When monoclinic BaAgN [C2/c, no. 15] (uniaxially strained by +2.4% along [010]) is calculated with PET-MAD-S 1.6 (machine-learned potential), the energy relative to the unstrained cell is 2.285 meV/atom and the uniaxial stress, positive in tension is 1.370 GPa.

We ran PET-OMat-S (machine-learned potential) on MgV2O5 [Cmcm] (+3.38% shear strain between [001] and [100]) and found that its energy relative to the unstrained cell is 3.885 meV/atom and its shear stress is 2.745 GPa.

When hexagonal NbMoIr₆ [P6̄m2, no. 187] (ε = +2.4% along [11̄00], all other strain components zero) is calculated with PET-MAD-S 1.6 (machine-learned potential), the energy relative to the unstrained cell is 12.26 meV/atom and the uniaxial stress, positive in tension is 11.09 GPa.

When Hf2S [P63/mmc] (-2.4% uniaxial strain along [1-100]) is calculated with r²SCAN, the energy relative to the unstrained cell is 6.038 meV/atom and the uniaxial stress, positive in tension is -4.085 GPa.